Simulation summary

We ran r²SCAN+rVV10 on La2Sb (#139) and found that its ε_2^inter(3 eV) is 10 and its ε_2^inter(5 eV) is 8.6. When CoTiY (#129) is calculated with r2SCAN meta-GGA, the ε_2^inter(3 eV) is 19 and the ε_2^inter(5 eV) is 7.7. We ran r2SCAN meta-GGA on Mn2NbTi6 (#12) and found that its ε_2^inter(0.5 eV) is 81, its ε_2^inter(0.75 eV) is 48, its ε_2^inter(1 eV) is 35, its ε_2^inter(1.25 eV) is 31, its ε_2^inter(1.5 eV) is 33 and its ε_2^inter(2 eV) is 29. We ran r2SCAN meta-GGA on In2VTi (#123) and found that its ε_2^inter(3 eV) is 15 and its ε_2^inter(5 eV) is 13.